Calculated properties

Q: What does r²SCAN give for ZnP in P-1 (at 600 K)?
A: The 50% thermal conductivity accumulation frequency at 100 nm grain size is 69 cm-1 and the 90% thermal conductivity accumulation frequency at 100 nm grain size is 150 cm-1.

Q: What does r2SCAN+rVV10 give for VP2S6 in P1, no. 1 (at 300 K)?
A: The 50% thermal conductivity accumulation frequency at 100 nm grain size is 66 cm-1 and the 90% thermal conductivity accumulation frequency at 100 nm grain size is 134 cm-1.

Q: What does r2SCAN+rVV10 give for AlAgSiTe4 in I-4, no. 82 (at 300 K)?
A: The 50% thermal conductivity accumulation frequency at 100 nm grain size is 34 cm-1 and the 90% thermal conductivity accumulation frequency at 100 nm grain size is 84 cm-1.

Task: estimate the r2SCAN+U result for rhombohedral MnCoLa2O6 (at 300 K).
Answer: 50% thermal conductivity accumulation frequency at 100 nm grain size 104 cm-1 and 90% thermal conductivity accumulation frequency at 100 nm grain size 411 cm-1

Q: What does r²SCAN give for Co3S4 in Fd-3m, no. 227 (at 300 K)?
A: The 50% thermal conductivity accumulation frequency at 100 nm grain size is 105 cm-1 and the 90% thermal conductivity accumulation frequency at 100 nm grain size is 248 cm-1.

Task: estimate the r2SCAN+U result for Co2O3 in Pbca, no. 61 (at 600 K).
Answer: 50% thermal conductivity accumulation frequency at 100 nm grain size 165 cm-1 and 90% thermal conductivity accumulation frequency at 100 nm grain size 296 cm-1

Task: estimate the r²SCAN result for K3DySi2O7 in P63/mcm (at 300 K).
Answer: 50% thermal conductivity accumulation frequency at 100 nm grain size 55 cm-1 and 90% thermal conductivity accumulation frequency at 100 nm grain size 325 cm-1

Q: What does r²SCAN give for Cr4BaS7 in P21/c, no. 14 (at 600 K)?
A: The 50% thermal conductivity accumulation frequency at 100 nm grain size is 84 cm-1 and the 90% thermal conductivity accumulation frequency at 100 nm grain size is 212 cm-1.

Q: What does r2SCAN+rVV10 give for HfZnBa2S5 in Cmc21, no. 36 (at 600 K)?
A: The 50% thermal conductivity accumulation frequency at 100 nm grain size is 40 cm-1 and the 90% thermal conductivity accumulation frequency at 100 nm grain size is 107 cm-1.

Task: estimate the r²SCAN result for Lu2Ge2O7 in P41212 (at 300 K).
Answer: 50% thermal conductivity accumulation frequency at 100 nm grain size 62 cm-1 and 90% thermal conductivity accumulation frequency at 100 nm grain size 122 cm-1

Task: estimate the r²SCAN result for arsenopyrite-type FeAsTe (at 300 K).
Answer: 50% thermal conductivity accumulation frequency at 100 nm grain size 91 cm-1 and 90% thermal conductivity accumulation frequency at 100 nm grain size 178 cm-1

Task: estimate the r²SCAN result for double perovskite ErBa2SbO6 (at 300 K).
Answer: 50% thermal conductivity accumulation frequency at 100 nm grain size 119 cm-1 and 90% thermal conductivity accumulation frequency at 100 nm grain size 217 cm-1